Calculated properties

| crystal | space group | system | functional | remark | result |
|---|---|---|---|---|---|
| CuPtTaZn | #216 | Pt-site Fe (Fe_{Pt}), substitution level 1/8 | HSE06 | - | electronic density of states near the Fermi level (within about 0.4 eV) 0.384 states/eV per atom |
| CoRu7 | #187 | - | HSE06 | - | total magnetic moment per atom 0.32 μ_B/atom |
| AuCa2Pt4Sn3 | #115 | - | optB88-vdW | - | electronic density of states near the Fermi level (within about 0.4 eV) 0.439 states/eV per atom |
| Ge2Ru3Ta | - | (101) thin film, about 11 Å thick, orientation given in the ordered crystal's axes, with platinum in place of the outermost ruthenium | r²SCAN | - | work function Φ 5.02 eV |
| AuSbSn | #61 | - | PBEsol | - | length of lattice vector a 6.666 angstrom; lattice constant b 6.754 angstrom; length of lattice vector c 13.18 angstrom; calculated density 9.797 g/cc; average nearest-neighbor distance 2.721 angstrom; mean interatomic distance between gold and its 6 nearest neighbouring atoms 2.743 angstrom |
| In8S2Se5Te | - | two-dimensional (2D) nanosheet | HSE06 | - | theoretical largest energy gap near the Fermi level 2.273 eV; theoretical energy of the lowest unoccupied state relative to the highest occupied state 2.273 eV |
| LaNi4Zn2 | #139 | - | PBEsol | without LO-TO splitting | top zone-centre optical mode 270 1/cm |
| Sc2Pd2Pb | P4/mbm | - | HSE06 | - | electronic density of states near the Fermi level (within about 0.4 eV) 0.429 states/eV per atom |